DFT results

Within LDA, Ge4RuP4 in #1 is found to have a calculated electronic band gap of 0.96 eV.

Within WC, Al2MgSrSi2 in #164 is found to have a calculated electronic band gap of 0.00 eV.

Within HSE06, a (110)-oriented surface of MnCrV2 in #225 (8.1 Å film) is found to have a calculated electronic band gap of 0.00 eV.

Within LDA, the (101) surface of Sc5Pd4Au in P4/mmm (12.8 Å film) is found to have a calculated electronic band gap of 0.00 eV.

Within HISS, Cd2ZnSSe2 in Cmc21 is found to have a calculated electronic band gap of 2.38 eV.

Within r²SCAN, RuNbSi in #189 is found to have a calculated electronic band gap of 0.00 eV. Measurements on RuNbSi (TiFeSi type, oI36, Ima2) find a band gap of 0 eV (a metal, no gap).

ZnHf4Mg in #123 was studied in vdW-DF-cx, where its calculated electronic band gap equals 0.00 eV.

Within r²SCAN, Sn2VNb4 in #166 is found to have a calculated electronic band gap of 0.00 eV.

Within HISS, Pb4CdS5 in I4 is found to have a calculated electronic band gap of 1.69 eV.

HfIr8 in I4/mmm was studied in LDA, where its calculated electronic band gap equals 0.00 eV.

Within vdW-DF2, an ultrathin sheet of YbOBr in #129 (2 layers) (remark: 4f levels left out) is found to have a calculated electronic band gap of 4.15 eV.

A (001)-oriented surface of PdV in #129 (5.9 Å film) was studied in optB86b-vdW, where its calculated electronic band gap equals 0.00 eV.